{"formula": "Zn₂SeS", "sg": "P4̄m2", "case": "point defect S_{Se}⁰, 32-atom cell", "xc": "HSE06@PBE", "computed largest E_g near the Fermi energy [eV]": 2.693, "computed highest occupied to lowest unoccupied eigenvalue gap [eV]": 2.693}
{"formula": "Ga3Al2Sb5", "sg": "Imm2", "case": "(100) surface, 8.7 Å film", "experiment": "Al0.4Ga0.6Sb (alloy, F-43m): band gap 1.16 eV (300 K, cast ingot, p-type 8.6e17 to 2.8e18 cm-3, optical)", "xc": "DFT-PBEsol", "computed E_gap [eV]": 0.59}
{"formula": "rutile SnO2", "sg": "P42/mnm", "case": "(001) surface, 8.0 Å film", "experiment": "bulk SnO2 (rutile, P42/mnm): band gap 3.5 eV", "xc": "DFT (r2SCAN)", "computed E_gap [eV]": 1.12}
{"formula": "PbSnS2", "sg": "R-3m", "case": "(10-10) surface, 7.3 Å film", "xc": "DFT-PBE", "valence band maximum below the vacuum level [eV]": 5.01}
{"formula": "hexagonal Ta₅Si₃", "sg": "P6₃/mcm", "case": "point defect Mo_{Ta} (8-fold site), 1 in 20", "xc": "revTPSS", "DOS near E_F (about ±0.4 eV) [states/eV per atom]": 0.606}
{"formula": "Mg3ZnO4", "sg": "Pm-3m", "xc": "hybrid DFT (HSE06)", "computed E_gap [eV]": 3.94}
{"formula": "Sn3S2Te4", "case": "sheet", "xc": "DFT-PBEsol", "remark": "doubtful", "workfunction [eV]": 5.22}
{"formula": "MgCdHg₂Te₄", "sg": "Pmm2", "xc": "DFT (LDA)", "remark": "doubtful: the gap is so narrow that the bands may be crossed or inverted", "computed E_gap [eV]": 0.06}
{"formula": "Sc₂TaNbO₈", "sg": "P1", "xc": "DFT-PBEsol", "volume per atom [A^3/atom]": 10.7}
{"formula": "HfO₂", "sg": "P4₂/nmc", "case": "(100)-oriented surface, 3.5 Å film", "experiment": "HfO2 (phase not stated): band gap 5.6 eV (approximate, gate dielectric)", "xc": "HSE06@PBE", "computed E_gap [eV]": 5.57}
{"formula": "VFeCoSi", "sg": "F-43m", "case": "(110) surface, 4.0 Å film", "xc": "DFT-PBEsol", "workfunction [eV]": 4.47}
{"formula": "Ga2AlSbAs2", "sg": "Cm", "case": "Ge substituting for As (next to 1 Al and 3 Ga), 25% Ge", "xc": "DFT (r2SCAN)", "computed largest E_g near the Fermi energy [eV]": 0.849, "computed highest occupied to lowest unoccupied eigenvalue gap [eV]": 0.000}
{"formula": "dhcp Au", "case": "(0001)-oriented surface, 11.9 Å film", "experiment": "Au (Fm-3m): mean surface energy 1.4 J/m² (solid-vapor)", "xc": "DFT-PBE", "surface formation energy [J/m²]": 0.70}
{"formula": "GaAlN₂", "sg": "P3m1", "case": "point defect V_{N}⁰ (next to 3 Al and 1 Ga), 32-atom cell", "xc": "DFT-PBE", "average outward displacement of the defect's nearest neighbors [Å]": -0.032, "largest atomic shift in the host crystal [Å]": 0.148}
{"formula": "FeNiB₂", "sg": "Amm2", "case": "(010)-oriented surface, 8.7 Å film", "xc": "DFT-PBE", "workfunction [eV]": 4.63}
{"formula": "CdTe", "case": "slab model of the (110) surface, about 14 Å thick, with Se for the outermost Te", "xc": "DFT-PBEsol", "valence band maximum below the vacuum level [eV]": 5.36}